Within DFT-LDA, Fe$_2$Ir(001) surface in No. 12 (17.5 Å film) is found to have a work function of 5.27 eV.
Fe$_3$Ni$_2$Pt(110) surface in No. 123 (3.6 Å film) was studied in HSE06 hybrid DFT, where its density of states within about 0.2 eV of the Fermi level equals 0.277 states/eV per atom and its largest spin moment on one atom equals 3.476 μB.
Within HSE06 hybrid DFT, As on the Te site (AsTe) (next to 2 Mg and 2 Zn) in ordered Mg$_{0.25}$Zn$_{0.75}$S$_{0.5}$Te$_{0.5}$ in No. 6 (25% As) is found to have a calculated widest gap near the Fermi level of 1.062 eV and a calculated gap between filled and empty levels of 0.000 eV.
Y on the Sr site (YSr) (6-fold site) in As$_4$Ga$_2$Sr$_3$ in No. 15 (1 in 12) was studied in r2SCAN meta-GGA, where its lattice constant a equals 13.44 Å, its lattice constant b equals 10.53 Å, its lattice constant c equals 6.801 Å, its mean distance from the doped site to its 6 nearest neighbours equals 2.988 Å and its change in volume per atom equals -1.285 %.
Within MACE-MPA-0 (machine-learned potential), BiO$_6$Sr$_3$ in No. 148 is found to have a bulk modulus of 68 GPa.
F$_5$NaORb$_2$Zr(100) surface in No. 107 (9.2 Å film) was studied in DFT (PBEsol), where its ionization energy equals 6.31 eV.
A neutral Se-on-Pb antisite (SePb) (next to 2 S and 4 Te) in ordered PbS$_{0.2}$Se$_{0.4}$Te$_{0.4}$ in No. 71 (30-atom cell, from the pure elements) was studied in optB88-vdW (remark: doubtful: it includes the strain energy of another functional's geometry), where its defect formation energy equals 1.72 eV.
Within DFT-LDA, a neutral Bi-on-Ni antisite (BiNi) (12-fold site) in BiGaNi$_5$ in No. 123 (28-atom cell, from the pure elements) (remark: doubtful: it includes the strain energy of another functional's geometry) is found to have a defect formation energy of 3.29 eV.
Within SevenNet-0 (machine-learned potential), ordered PbSn$_2$Cd$_{0.5}$Hg$_{0.5}$Te$_4$ in No. 69 is found to have an energy of formation of -0.32 eV/atom.
Within DFT-LDA, a neutral Si-on-Ge antisite (site 3 of 3) in Co8Ge5Si3 in R3 (32-atom cell) is found to have a density of states within about 0.4 eV of the Fermi level of 0.556 states/eV per atom.
Sn on the In site (SnIn) in ordered InP$_{0.25}$As$_{0.25}$Sb$_{0.5}$ in No. 121 (1 in 16) was studied in r2SCAN+rVV10 (remark: doubtful), where its net spin moment of the cell equals 0.250 μB and its largest spin moment on one atom equals 0.034 μB.
Within r2SCAN meta-GGA, a neutral Sr interstitial ($\mathrm{Sr_{i}}$) in Rh$_4$Si$_3$Sr in No. 123 (32-atom cell) is found to have a largest shift of a host atom of 0.237 Å.
Zn substituting for Al (next to 2 Al, 3 Mg and 6 Zr) in MgZrAl in P-62m (1 in 9) was studied in GAM, where its density of states within about 0.4 eV of the Fermi level equals 0.550 states/eV per atom.
Within SevenNet-0 (machine-learned potential), In$_2$PtSc in No. 139 (remark: doubtful: it relaxed to a cell whose proportions differ from the given one's by over 8%; without LO-TO splitting) is found to have a top optical phonon of 204 cm-1.
A substitutional Mo impurity (MoIr) in face-centered cubic Ir (1 in 27) was studied in MS1 (remark: doubtful: it includes the strain energy of another functional's geometry), where its substitution energy equals -1.55 eV.
Within DFT (PBEsol), a neutral Rb vacancy (site 2 of 2) in Rb4KH5 in R-3m (40-atom cell, from the pure elements) is found to have a defect formation energy of 2.88 eV.